Computed values

bare W(110), reaction HfCp(NMe2)3 → C11H22HfN3* + H* (by C-H scission; HfCp(NMe2)3 = (cyclopentadienyl)tris(dimethylamido)hafnium) at a full inhibitor layer of 1,2,4-triazole (bound by triazole → C2H3N3*; 2.7 per nm²), 1.48 nm² cell by r²SCAN+rVV10 -> Bader charge of the reacting W atom at the transition state 0.47 e, Bader charge of the reacting C atom at the transition state 0.55 e, Bader charge of the reacting H atom at the transition state -0.36 e